Cu2InGaSe4 in I-4, +4.5% uniaxial strain along [001] by vdW-DF => calculated band gap 0.0 eV
monoclinic BaBiO3 in C2/m, +0.5% uniaxial strain along [010] by GGA-PBE (remark: doubtful: the gap is so narrow that the bands may be crossed or inverted) => calculated band gap 0.0 eV
TaNbN2 in P-6m2, +1.2% biaxial strain in the (10-10) plane by revTPSS => calculated band gap 0.0 eV
vacancy-ordered double perovskite Cs2ZrI6 by PBE0@PBE => calculated band gap 3.7 eV